First-principles data

## wurtzite AlN in P63mc, Sc on Al's site next to Si on Al's site, charge +1, atom: Sc with 4 N at 2.03 to 2.09 Å, part of the defect
PBEsol ΔSCF on r2SCAN geometries results
remark: such values missed their lab check, which had only other elements
Sc 2p core-level binding energy shift relative to substitutional Sc on the Al site in charge state 0: 0.62 eV